DFT results

We ran PET-OMat-S (machine-learned potential) on Pd1 Pt1 Ru6 (Fm3̄m, #225) (remark: without LO-TO splitting) and found that its highest Γ-point phonon frequency is 214 cm-1.